At the MACE-MPA-0 (machine-learned potential) level, Ga<sub>5</sub>P<sub>4</sub>Sb (Imm2) shows a Voigt–Reuss–Hill shear modulus of 39.45 GPa and a VRH Young's modulus of 100.2 GPa.
At the GGA-PBE level, a Cu substitutional on Ni (site 1 of 2) in CoNi<sub>4</sub>Si<sub>10</sub> (Immm) (25% Cu) shows an electronic density of states near the Fermi level (within about 0.4 eV) of 0.285 states/eV per atom.
According to PET-MAD-S 1.6 (machine-learned potential), a neutral Cd-on-Zn antisite in CdHg<sub>2</sub>ZnTe<sub>4</sub> (I-4) (32-atom cell, from the pure elements) has a formation energy E<sub>f</sub> of 0.1 eV.
At the rVV10 level, a 2D sheet of HfTiGe<sub>2</sub>Te<sub>8</sub> (Cm) (2 layers) shows a cleaving energy of 0.5 J m⁻².
At the r²SCAN level, ScTiFe<sub>2</sub>O<sub>6</sub> (R3) (remark: not the ground state; doubtful: it includes the strain energy of another functional's geometry) shows an energy of mixing ΔE<sub>mix</sub> (reference states: TiFeO<sub>3</sub> and ScFeO<sub>3</sub>, both in space group R32) of -25.71 meV atom⁻¹.
At the LAK level, WNb<sub>2</sub>MoO<sub>10</sub> (P-4m2) shows a volume of 14 Å³/atom.
According to PW91, the (010) surface of AlBN2 (Pmc21) (15.0 Å film) (remark: doubtful: it includes the strain energy of another functional's geometry) has a specific surface energy of 2.7 J m⁻².
According to r2SCAN+rVV10, a Nb substitutional on Ti in a sheet of Ti<sub>3</sub>SnS<sub>8</sub> (1 in 9) has an electron work function of 5.8 eV.
According to GGA-PBE, Li<sub>2</sub>CuS<sub>2</sub> (P-4m2) (under -1.5% of biaxial strain in the (001) plane (on the ordered crystal's own axes)) has an electronic density of states near the Fermi level (within about 0.4 eV) of 0.496 states/eV per atom.
At the PBE0@PBE level, a (001) film of SnO2 (about 8 Å thick) shows an ionization potential of 8.3 eV.
At the GGA-PBEsol level, the (11-20) facet of MgPbO<sub>3</sub> (R3c) (5.4 Å film) shows an ionization potential of 6.8 eV.
At the DFT-LDA level, a sheet of NiSe (P4/nmm) (1 layer) (remark: doubtful) shows an electronic density of states near the Fermi level (within about 0.2 eV) of 1.405 states/eV per atom.
At the GGA-PBEsol level, a Te substitutional on Se in manganese(II) selenide (MnSe) (R-3m) (1 in 14) shows a length of lattice vector a of 3.768 Å, a c of 9.190 Å, a doped-site bond distance d<sub>avg</sub>, averaged over the 6 nearest neighbours of 2.804 Å and a volume change per atom of 1.405 %.
According to GGA-PBEsol, In<sub>2</sub>Al<sub>3</sub>P<sub>4</sub>As (Imm2) has a min. optical phonon freq. at Γ (imag. as negative) of 59.13 cm-1.
According to GGA-PBEsol, a neutral S vacancy (site 1 of 4) in K2Sb4S7 (C2/c) (26-atom cell) has a computed largest energy gap near the Fermi level of 0.788 eV and a computed E<sub>gap</sub> (HOMO-LUMO) of 0.788 eV.
At the DFT-LDA level, the (0001) surface of RuCo2 (P-3m1) (6.1 Å film) (remark: not the ground state) shows a net magnetic moment μ of 0.8 μB/atom.